Simulation summary

[r2SCAN, for the best-conducting or the mean polarisation] LuRu3C (Pm-3m): energy of the lowest plasmon for the best-conducting or the mean polarisation = 12.83 eV